amorphous oxide of In and Ga in the atomic ratio 2:1, O atom (bonded to 2 In and 1 Ga; 3.89 Å from the defect) at an O vacancy (charge 0; the missing O was bonded to 1 In and 2 Ga; nearest metals Ga at 1.7 Å, Ga at 2.0 Å, In at 2.4 Å, In at 2.9 Å and Ga at 3.7 Å) by r2SCAN (remark: such values missed their lab check; a learned potential made the glass; it may ionize in a larger cell) -> ¹⁷O quadrupole coupling constant (C_Q) 5.47 MHz, electric field gradient asymmetry parameter 0.11